DFT results

| crystal | symmetry | case | functional | result |
|---|---|---|---|---|
| BaGe3Te4 | No. 6 | - | WC | median optical excitation energy 2.322 eV |
| Bi4Ir4TeS3 | No. 146 | - | HSE06+BSE | median optical excitation energy 3.109 eV |
| Zn2BaAs2 | No. 164 | - | r2SCAN | median optical excitation energy 3.564 eV |
| cubic Mg2Ge | - | +1% uniaxial strain parallel to [001] | PBEsol | median optical excitation energy 2.705 eV; E_strain 0.662 meV per atom; uniaxial stress (tension positive) 1.041 GPa |
| β-SnCsBr3 | - | - | r2SCAN | median optical excitation energy 4.285 eV |
| AgS2TaO7 | Cmcm | - | vdW-DF2 | median optical excitation energy 7.273 eV |
| Cu2CdSiTe4 | Fmm2 | - | B3PW91 | median optical excitation energy 4.816 eV |
| Ta2InYO8 | No. 3 | lattice fixed to that of LaYTa2O8 | r2SCAN | median optical excitation energy 8.257 eV |
| CuSrSF | No. 129 | -3.6% [001] uniaxial strain, lateral dimensions fixed | PBEsol | median optical excitation energy 6.018 eV; E_strain 7.846 meV per atom; uniaxial stress (tension positive) -4.059 GPa |
| CaSbO3 | No. 148 | [11-20]–[0001] shear strain: +1.5% | PBEsol | median optical excitation energy 5.687 eV; E_strain 0.537 meV per atom; τ 0.831 GPa |
| 2H-WTe2 | P63/mmc | +1.5% uniaxial strain along [11-20] | LDA | median optical excitation energy 3.213 eV |
| InScY2N4 | No. 119 | - | PBEsol | median optical excitation energy 4.281 eV |
| ZnMgC | No. 215 | - | r2SCAN0 | median optical excitation energy 6.281 eV |
| orthorhombic TaBiO4 | - | - | PBEsol | median optical excitation energy 5.872 eV |
| Fr2KInCl6 | Fm-3m | - | AK13 | median optical excitation energy 13.26 eV |
| TiHfSr2O6 | No. 123 | at a pressure of 2.5 GPa | PBEsol | median optical excitation energy 7.174 eV |